{"compound": "V5In", "space_group": "Cmmm", "system": "on the lattice of V5Al", "method": "TM", "density of states within about 0.2 eV of the Fermi level [states/eV per atom]": 0.793}